First-principles data

Li$_{4}$Cu$_{2}$AgAl (space group R$\bar{3}$m), (11$\bar{2}$0) slab, 6.4 Å thick layer by DFT-PBEsol -> DOS near E$_{F}$ (about ±0.2 eV) 0.441 states/eV per atom